When the wet-etch step in which H3PO4 in water breaks the Si-N bond of the SiCN cluster model SiF3-N(CH3)2 (microsolvated by 3 extra waters, 1 mol/L etchant, associative route) is calculated with r2SCAN-D4/SMD//B3LYP-D4 (remark: this method missed its lab check), the ΔG(separated reactants → product complex) at 25 °C is -106.9 kJ mol⁻¹. When the breaking of the Si–H bond in SiH2(OH)-H by aqueous OH⁻ (microsolvated by 3 extra waters, 1 mol/L etchant, associative route) is calculated with ωB97M-V/C-PCM//B3LYP-D4 (remark: this method missed its lab check), the ΔG(separated reactants → product complex) at 25 °C is -94.2 kJ mol⁻¹.